DFT results

Formula & System & Method & Remark & Result \\
\hline
low-cristobalite SiO2(101) with 4.9 single silanol groups per square nanometre & reaction O-H* + SiMe3(NEt2) → O-SiMe2(NEt2)* + CH4 (first ligand exchange), 1.63 nm² simulation cell & RPBE//r2SCAN+rVV10 & not checked against measurements & adsorption energy before reaction (negative if bound) 0.21 eV; reaction energy (from the separated reactants to the separated products) -0.83 eV; reaction energy (from the separated reactants to the separated products, at the best site found) -1.13 eV; reaction energy (from the separated reactants to the adsorbed products, before desorption) -0.71 eV; desorption energy of the gaseous product -0.12 eV \\
Si(111) covered by 1 ML F (one per top Si atom) & etch step (*Si)3Si• + Br2(g) → (*Si)3SiBr + Br(g) (the dangling bond taking Br from Br2), in-plane supercell area: 1.15 nm2 & HSE06-D3(BJ)//r2SCAN+rVV10 & not checked against measurements; without the halogen atom's spin-orbit coupling & adsorption energy before reaction (negative if bound) -0.49 eV; reaction energy (from the separated reactants to the separated products) -1.43 eV; reaction energy (from the separated reactants to the adsorbed products, before desorption) -1.65 eV \\